Calculated properties

Ga2Te3 (No. 109) by hybrid DFT (HSE06) => onset of strong absorption (10 per μm) 2.962 eV, reflectance at 589 nm 24.27 %, refractive index at 589 nm 2.941, extinction coefficient at 589 nm 0.055, refractive index at 193 nm 1.864, extinction coefficient at 193 nm 2.124
RbKO2 (C2/m), 2 + 2 superlattice by DFT (r2SCAN) => onset of strong absorption (10 per μm) 3.642 eV, reflectance at 589 nm 6.523 %, refractive index at 589 nm 1.686, extinction coefficient at 589 nm 0.000, refractive index at 193 nm 1.854, extinction coefficient at 193 nm 0.225
Sc2C3N6 (C2/m) by DFT-PBEsol => onset of strong absorption (10 per μm) 3.110 eV, reflectance at 589 nm 25.56 %, refractive index at 589 nm 3.034, extinction coefficient at 589 nm 0.175, refractive index at 193 nm 1.579, extinction coefficient at 193 nm 1.154
ordered Ag2SiTe0.5S0.5Se2 (No. 26), 2 + 2 superlattice by hybrid DFT (HSE06) => onset of strong absorption (10 per μm) 2.812 eV, reflectance at 589 nm 22.46 %, refractive index at 589 nm 2.797, extinction coefficient at 589 nm 0.103, refractive index at 193 nm 2.187, extinction coefficient at 193 nm 1.608
B2AsP (No. 115), 1 + 1 superlattice by DFT (LDA) => onset of strong absorption (10 per μm) 3.433 eV, reflectance at 589 nm 29.46 %, refractive index at 589 nm 3.374, extinction coefficient at 589 nm 0.029, refractive index at 193 nm 2.490, extinction coefficient at 193 nm 3.713
chalcopyrite CuBSe2 by B3LYP => onset of strong absorption (10 per μm) 3.882 eV, reflectance at 589 nm 23.47 %, refractive index at 589 nm 2.879, extinction coefficient at 589 nm 0.000, refractive index at 193 nm 2.066, extinction coefficient at 193 nm 1.735
K2Na2PoTe (No. 99), 1 + 1 superlattice by DFT (r2SCAN) => onset of strong absorption (10 per μm) 3.272 eV, reflectance at 589 nm 16.71 %, refractive index at 589 nm 2.383, extinction coefficient at 589 nm 0.007, refractive index at 193 nm 1.204, extinction coefficient at 193 nm 1.573
SrCdBiH (No. 129) by M08-SO => onset of strong absorption (10 per μm) 3.849 eV, reflectance at 589 nm 24.83 %, extinction coefficient at 589 nm 0.000, refractive index at 193 nm 2.201, extinction coefficient at 193 nm 3.162
CaSb2O4 (No. 12) by DFT-PBEsol => onset of strong absorption (10 per μm) 3.336 eV, reflectance at 589 nm 18.73 %, refractive index at 589 nm 2.526, extinction coefficient at 589 nm 0.000, refractive index at 193 nm 1.998, extinction coefficient at 193 nm 1.428
La2Se3 (No. 11) by DFT (r2SCAN) => onset of strong absorption (10 per μm) 2.707 eV, reflectance at 589 nm 25.78 %, refractive index at 589 nm 3.059, extinction coefficient at 589 nm 0.107, refractive index at 193 nm 1.935, extinction coefficient at 193 nm 2.077
KNaTe (P4/nmm) by DFT (r2SCAN) => onset of strong absorption (10 per μm) 3.706 eV, reflectance at 589 nm 14.19 %, refractive index at 589 nm 2.208, extinction coefficient at 589 nm 0.000, refractive index at 193 nm 1.207, extinction coefficient at 193 nm 1.620
TiSnO4 (No. 13), 1 + 1 superlattice by DFT (r2SCAN) => onset of strong absorption (10 per μm) 3.616 eV, reflectance at 589 nm 17.01 %, extinction coefficient at 589 nm 0.000, refractive index at 193 nm 2.140, extinction coefficient at 193 nm 0.969
CsRbC2N2 (Pm), 1 + 1 superlattice by DFT-PBEsol => onset of strong absorption (10 per μm) 5.649 eV, reflectance at 589 nm 6.983 %, refractive index at 589 nm 1.718, extinction coefficient at 589 nm 0.000, refractive index at 193 nm 2.194, extinction coefficient at 193 nm 0.370
PbSeS (No. 10), 1 + 1 superlattice by GW (G0W0@HSE06) => onset of strong absorption (10 per μm) 1.764 eV, reflectance at 589 nm 28.51 %, refractive index at 589 nm 3.003, extinction coefficient at 589 nm 0.882, refractive index at 193 nm 1.550, extinction coefficient at 193 nm 1.958
ordered Sc0.25Ga0.25In0.25Al0.25N (No. 6), 1 + 1 superlattice by DFT (r2SCAN) (remark: doubtful: the cells may differ in a second way, such as a distortion that only some of them made, so their differences needn't come from the stated change) => onset of strong absorption (10 per μm) 3.690 eV
PbSe2 (Pnnm) by GW (G0W0@HSE06) => onset of strong absorption (10 per μm) 1.495 eV, reflectance at 589 nm 28.75 %, refractive index at 589 nm 3.066, extinction coefficient at 589 nm 0.824, refractive index at 193 nm 1.606, extinction coefficient at 193 nm 2.062
tetragonal BaTiO3 (No. 99) by mBEEF => onset of strong absorption (10 per μm) 3.385 eV, reflectance at 589 nm 17.92 %, refractive index at 589 nm 2.468, extinction coefficient at 589 nm 0.000, refractive index at 193 nm 1.917, extinction coefficient at 193 nm 0.804 [experiment: refractive index 2.365 (at 546 nm)]
SrZnPF (P4/nmm) by DD-r2SCANH => onset of strong absorption (10 per μm) 3.810 eV, reflectance at 589 nm 20.29 %, refractive index at 589 nm 2.639, extinction coefficient at 589 nm 0.000, refractive index at 193 nm 1.909, extinction coefficient at 193 nm 2.891
Cs6TeSe5 (No. 157) by hybrid DFT (HSE06) => onset of strong absorption (10 per μm) 4.215 eV, reflectance at 589 nm 10.75 %, refractive index at 589 nm 1.975, extinction coefficient at 589 nm 0.004, refractive index at 193 nm 1.478, extinction coefficient at 193 nm 1.343
AlGaS2Te (Imm2), 1 + 1 superlattice by DFT (r2SCAN) => onset of strong absorption (10 per μm) 3.040 eV, reflectance at 589 nm 20.90 %, refractive index at 589 nm 2.684, extinction coefficient at 589 nm 0.000, refractive index at 193 nm 2.145, extinction coefficient at 193 nm 2.001
ordered Ba0.5Ca0.5Mg2Sb2 (No. 65), 1 + 1 superlattice by r2SCAN+D3(BJ) => onset of strong absorption (10 per μm) 1.871 eV, reflectance at 589 nm 43.88 %, refractive index at 589 nm 4.600, extinction coefficient at 589 nm 1.195, refractive index at 193 nm 0.856, extinction coefficient at 193 nm 2.183
Al2SeSBrCl (Pm), 2 + 2 superlattice by mTASK => onset of strong absorption (10 per μm) 6.724 eV, reflectance at 589 nm 8.488 %, refractive index at 589 nm 1.822, extinction coefficient at 589 nm 0.000, refractive index at 193 nm 2.383, extinction coefficient at 193 nm 0.084
MgSnO3 (Cmcm) by DFT (r2SCAN) => onset of strong absorption (10 per μm) 4.458 eV, reflectance at 589 nm 10.78 %, refractive index at 589 nm 1.978, extinction coefficient at 589 nm 0.000, refractive index at 193 nm 2.150, extinction coefficient at 193 nm 0.479
Mg2HgAs2 (No. 156) by HSEsol => onset of strong absorption (10 per μm) 1.589 eV, reflectance at 589 nm 43.94 %, refractive index at 589 nm 4.370, extinction coefficient at 589 nm 1.530, refractive index at 193 nm 1.109, extinction coefficient at 193 nm 2.515
CsScCdS3 (No. 63) by DFT (r2SCAN) => onset of strong absorption (10 per μm) 3.047 eV, reflectance at 589 nm 19.21 %, refractive index at 589 nm 2.560, extinction coefficient at 589 nm 0.000, refractive index at 193 nm 1.869, extinction coefficient at 193 nm 1.277
delafossite CuAlO2 (No. 166) by MS2 => onset of strong absorption (10 per μm) 2.500 eV, reflectance at 589 nm 22.62 %, refractive index at 589 nm 2.814, extinction coefficient at 589 nm 0.000, refractive index at 193 nm 1.620, extinction coefficient at 193 nm 0.786
ordered Sc0.5Al0.25Ga0.25N (No. 6), 1 + 1 superlattice by r2SCANh => onset of strong absorption (10 per μm) 4.795 eV, reflectance at 589 nm 17.86 %, refractive index at 589 nm 2.464, extinction coefficient at 589 nm 0.000, refractive index at 193 nm 3.218, extinction coefficient at 193 nm 1.783
KInO2 (No. 194) by DD-RSH-CAM => onset of strong absorption (10 per μm) 5.814 eV, reflectance at 589 nm 7.853 %, refractive index at 589 nm 1.779, extinction coefficient at 589 nm 0.000, refractive index at 193 nm 2.129, extinction coefficient at 193 nm 0.310
Cs3Rb3TeSe5 (P31m), 2 + 2 superlattice by DFT-PBEsol => onset of strong absorption (10 per μm) 2.943 eV, reflectance at 589 nm 15.28 %, refractive index at 589 nm 2.283, extinction coefficient at 589 nm 0.033, refractive index at 193 nm 1.293, extinction coefficient at 193 nm 1.099
Cs2LaScCd2S6 (No. 38), 2 + 2 superlattice by DFT-PBEsol => onset of strong absorption (10 per μm) 2.770 eV, reflectance at 589 nm 21.77 %, refractive index at 589 nm 2.749, extinction coefficient at 589 nm 0.001, refractive index at 193 nm 2.009, extinction coefficient at 193 nm 1.592
ordered Zr0.5Hf0.5O2 (No. 88) by DD-RSH-CAM (remark: doubtful: a label or description may not fit the structure that was computed) => onset of strong absorption (10 per μm) 7.133 eV, reflectance at 589 nm 12.05 %, refractive index at 589 nm 2.064, extinction coefficient at 589 nm 0.000, refractive index at 193 nm 2.466, extinction coefficient at 193 nm 0.000
CaBiSbO4 (No. 8), 1 + 1 superlattice by DFT-PBEsol => onset of strong absorption (10 per μm) 3.166 eV, reflectance at 589 nm 19.91 %, refractive index at 589 nm 2.611, extinction coefficient at 589 nm 0.009, refractive index at 193 nm 2.073, extinction coefficient at 193 nm 1.661